Simulation summary

formula, space group, case, method, magnetic moment [μB per atom], expt.
PdCo2, Immm, -, r2SCAN meta-GGA, 1.37, -
rhombohedral FeBiO3, R3c, under biaxial strain of -1.5% in the (0001) plane, PBE+U, 0.00, "FeBiO3 (perovskite): saturation moment per atom 0.01 μB (in a saturating field, 5 K, weak ferromagnetism of canted antiferromagnet, epitaxial film, SQUID magnetometry)"